DFT results

Within HSE03, TaNb12Sb3 (space group Pmmm) (remark: doubtful: the average over energy may be far from the value at the Fermi level itself, and can even change the other way) is found to have a DOS within ~0.4 eV of EF of 0.606 states/eV per atom. Within PBEsol, the (010) surface of ordered Ga0.75Al0.25N (space group Cm) (4.7-Å-thick slab) is found to have an E_vac − E_VBM of 5.6 eV. Within PBEsol, Sn5Ge7 (space group P-4m2) is found to have a DOS within ~0.4 eV of EF of 0.108 states/eV per atom. Within r2SCAN, the (110) surface of Pd4AuSn (space group C2/m) (7.1 Å film) is found to have a mean nearest-neighbour (NN) spacing of 2.696 Å, a film thickness (nucleus to nucleus) of 5.652 Å and a min. internuclear distance of 2.640 Å. A neutral Ni vacancy (site 2 of 4) in Ca3LaNi8 (space group R3m) (36-atom cell) was studied in HSE06, where its DOS within ~0.4 eV of EF equals 0.451 states/eV per atom. rosiaite-type MnSb2O6 was studied in AM05, where its calculated HOMO-LUMO gap equals 0.244 eV. Within PBEsol, an yttrium substitutional on zirconium in ZrTiIr (space group C2/m) (1 out of 12) (remark: doubtful: it relaxed to a cell whose proportions differ from the given one's by over 8%) is found to have a substitution energy E_sub of 0.5 eV. BaSrSn4O6 (space group Amm2) was studied in MACE-MPA-0 (machine-learned potential), where its Debye temperature from elastic constants equals 237.3 K. Within PBEsol+DMFT, the (010) surface of CoPt5 (space group Cmmm) (17.4-Å-thick slab) is found to have a maximum long-time d-shell magnetic moment in the paramagnetic phase of 1.832 μ_B and a max. d-shell μ_inst of 2.022 μ_B. TiMn2Ga5 (space group I4/mmm) was studied in MACE-MPA-0 (machine-learned potential), where its volume per atom equals 15 Å^3/atom. The neutral germanium vacancy (site 5 of 9) in ordered Sn0.0625Ge0.5625Si0.375 (space group R3m) (relative to the pure elements, supercell of 48 atoms) was studied in HSE06 (remark: doubtful: it includes the strain energy of another functional's geometry), where its energy of formation equals 3.3 eV. The (100) surface of Pt2CuAl (space group I4/mmm) (8.0-Å-thick slab) was studied in r2SCAN, where its work function equals 5.0 eV. Within r2SCAN, a titanium substitutional on indium in InAl4P2As3 (space group I-4m2) (1 out of 5) is found to have a lattice parameter a of 3.989 Å, a c lattice constant of 28.63 Å, a mean dopant-site bond length (CN = 4) of 2.506 Å and a ΔV/V (per-atom volumes) of -0.540 %. Within HSE06, NaAg2Bi3ZrS8 (space group C2/m) is found to have a conduction-band effective mass of 0.25 m_e. Within PET-OMAD-S (machine-learned potential), Ga substituting for In in BaCu2InS4 (space group I-42m) (1 in 4) is found to have a substitution energy E_sub of -0.4 eV. The neutral indium vacancy (9-fold site) in La3NiIn5 (space group P31m) (relative to the pure elements, supercell of 27 atoms) was studied in rVV10 (remark: doubtful: it includes the strain energy of another functional's geometry), where its energy of formation equals 1.0 eV.